crystal & space group & method & cell volume per atom [Å^3/atom] \\
\hline
Mg2ZnBeTe4 & Pm & r2SCAN+rVV10 & 27.2 \\
Zr4InAl3C5Bi2 & P-6m2, hexagonal & r²SCAN & 16.5 \\
Na3ScIn2S6 & C2/m & r²SCAN & 20.8 \\
Cu9O8(O2) & P-1, triclinic & r2SCAN+U+rVV10 & 9.9 \\
CrNb4V2SiO20 & P-4, tetragonal & r2SCAN+rVV10 & 12.5 \\
La8Ga16O35Se & C2, monoclinic & r2SCANh & 13.4 \\
Zr5Si3N & P63/mcm, hexagonal & r²SCAN & 16.9 \\
Ti3W2NiCu3 & I4mm, tetragonal & r²SCAN & 13.9 \\